Simulation summary

* C$_4$H$_6$O$_2$Te$_2$ in P$\bar{1}$: HSE06+D3(BJ) calculated E$_g$ 1.81 eV
* Pt$_4$YCa$_3$ in I4/mmm, under uniaxial strain of -0.75% in the [001] direction: r2SCAN+D3(BJ) calculated E$_g$ 0.00 eV